| compound | system | method | remark | result |
|---|---|---|---|---|
| amorphous In-Ga mixed oxide with a molar In-to-Ga ratio of 1:1 | O atom (neighbours Ga at 1.88 Å (which has 4 O), Ga at 1.91 Å (4 O), In at 2.18 Å (5 O), In at 2.26 Å (5 O)), non-defective cell, melt-quench realization 8, spectrum broadened by 1 eV, photon energies calibrated using the experimental ZnO peak | r2SCAN with a full core hole | not checked against measurements; a learned potential made the glass | maximum cross-section σ_max of the 1st of 3 O K-edge absorption peaks 1.34 Mb; σ_peak (O K-edge, 2nd of 3 peaks) 1.07 Mb; O K-edge XAS peak height (absolute cross section, 3rd of 3 peaks) 0.62 Mb |
| amorphous Ga-Zn mixed oxide with a molar Ga-to-Zn ratio of 1:2 | O atom (neighbours Zn at 1.92 Å (which has 4 O), Zn at 1.93 Å (4 O), Zn at 1.95 Å (5 O), Zn at 2.07 Å (5 O)), non-defective cell, melt-quench realization 6, spectrum broadened by 1 eV, photon energies calibrated using the experimental ZnO peak | r2SCAN with half a core hole | not checked against measurements; a learned potential made the glass | maximum cross-section σ_max of the 1st of 4 O K-edge absorption peaks 0.77 Mb; σ_peak (O K-edge, 2nd of 4 peaks) 1.17 Mb; O K-edge XAS peak height (absolute cross section, 3rd of 4 peaks) 0.96 Mb; maximum cross-section of the 4th of 4 peaks in the O K-edge absorption spectrum 0.71 Mb |